DFT results

β-yttrium disilicate [C2/m], neutral native yttrium interstitial, 33-atom cell by DFT-PBEsol -> largest host-atom relaxation distance 0.683 Å